Simulation summary

crystal; symmetry; theory; result
K7BaHfNb7O24; R3m; DFT (r2SCAN); "least principal strain coefficient in a field along the polar axis 4.0 pC/N; largest coupling of a shear thickness vibration 55.8 %; largest transverse coefficient e31,f of a clamped film 5.12 C/m²; largest harvesting figure e31,f²/ε 45.2 GPa"
NaBa4Be2Zr2B6O18ICl2; P42nm, tetragonal; DFT (r2SCAN); "least principal strain coefficient in a field along the polar axis -5.9 pC/N; largest coupling of a shear thickness vibration 13.3 %; largest transverse coefficient e31,f of a clamped film 0.68 C/m²; largest harvesting figure e31,f²/ε 5.3 GPa"
Ba2MoO5; P4mm; DFT (r2SCAN); "least principal strain coefficient in a field along the polar axis 4.7 pC/N; largest piezoelectric shear coefficient 55.6 pC/N; largest coupling of a shear thickness vibration 21.4 %"
Ba13La2Ti16O48; R3m, rhombohedral; DFT (r2SCAN); "least principal strain coefficient in a field along the polar axis 6.3 pC/N; largest coupling of a shear thickness vibration 79.2 %; largest transverse coefficient e31,f of a clamped film 15.07 C/m²; largest harvesting figure e31,f²/ε 111.1 GPa"